Crystal, System, Method, Magnetic moment [μB per atom], lab value
B2 CoFe, under an applied pressure of 1.5 GPa, r2SCAN+rVV10, 2.40, "CoFe (CuZn type, Pm-3m) at ambient pressure: saturation moment per atom = 2.35 μB (0 K, ordered state)"